Crystal, Symmetry, System, Functional, Remark, Result, experiment
ordered Hf0.5Zr0.5Si0.5Ge0.5Te4, -, "nanosheet, +2% uniaxial strain along a shortest lattice vector", r2SCAN meta-GGA, -, average electron effective mass 0.30 m_e, -
Ba2O9SrTi3, "Cmmm, #65", at 5 GPa, DFT (PBEsol), -, "theoretical direct gap Eg,dir 1.943 eV", -
SnCO4, I-4, -2.4% biaxial strain in the (001) plane, GW (G0W0@PBE), -, "theoretical direct gap Eg,dir 5.272 eV", -
Ga2Ti, "P6/mmm, #191", -, SCAN, -, magnetic moment per atom 0.16 μB per atom, -
wurtzite beryllium monoxide, -, -, DFT (PBE), -, a 2.713 Å; lattice parameter c 4.407 Å; mass per unit volume 2.956 g cm⁻³; mean distance to the closest neighbouring atom 1.657 Å; distance from oxygen to the closest atom in its first coordination shell 1.657 Å; largest O–ligand distance in the first coordination shell 1.665 Å, "a = 2.69, c = 4.37 Å (hexagonal), density 3000 kg/m³, or 3 g/cm³ (300 K)"
fcc molybdenum, -, -, TPSS, -, density of states N(E) averaged over approximately EF ± 0.2 eV 1.267 states/eV per atom; Fermi-surface average of vF 5.435 10⁵ m/s, -
AgGaO4Zn2, "P2/m, #10", -, DFT (PBEsol), -, volume per atom 11.3 Å3/atom, -
Pb4SnSe5, I4/mmm, -, DFT (PBEsol), -, Hill-averaged shear modulus GH 29.41 GPa; Young's modulus E in the Hill approximation 74.09 GPa; elastic constant C11 88.54 GPa; elastic constant C12 54.41 GPa; elastic constant C13 10.69 GPa; elastic constant C33 133.1 GPa, -
ordered W0.5Mo0.5S1.75Se0.25, "Pm, #6", -, GFN1-xTB (tight binding), doubtful: it relaxed to a cell whose proportions differ from the given one's by over 8%, theoretical band gap 1.32 eV, -
ordered Hf0.5Zr0.5O2, "P-4m2, #115", -, r2SCAN meta-GGA, -, volume per atom 11.1 Å3/atom, -
BaO9Sr2Ti3, "P-3m1, #164", +1% biaxial strain in the (11-20) plane, rigid-ion Morse (force field), -, "strain energy per atom 2.631 meV per atom; average in-plane normal stress (+ tensile, − compressive) 3.369 GPa", -
orthorhombic perovskite barium titanium oxide, -, -, WC, -, enthalpy of formation -3.19 eV per atom, BaTiO3 (P4mm): formation enthalpy -1659.8 kJ/mol (298 K)
Al2PSb, R3m, +2% biaxial strain in the (0001) plane, DFT (PBEsol), -, a 4.188 Å; lattice parameter c 20.03 Å; mass per unit volume 3.384 g cm⁻³; mean distance to the closest neighbouring atom 2.466 Å; distance from phosphorus to the closest atom in its first coordination shell 2.373 Å; largest P–ligand distance in the first coordination shell 2.503 Å, -
O6Pb2ScTa, "P4/mmm, #123", started as Pmmm, WC, -, enthalpy of formation -2.57 eV per atom, -
C3Ge2Si5, "P3m1, #156", -, WC, -, volume per atom 13.8 Å3/atom, -
TaW, "Cmmm, #65", -, DFT (PBE), -, density of states N(E) averaged over approximately EF ± 0.2 eV 0.762 states/eV per atom; Fermi-surface average of vF 6.293 10⁵ m/s; Hill-averaged shear modulus GH 76.20 GPa; Young's modulus E in the Hill approximation 207.2 GPa; Poisson's ratio (Voigt–Reuss–Hill average) 0.360; longitudinal sound velocity vl (polycrystalline) 4.420 km s⁻¹, -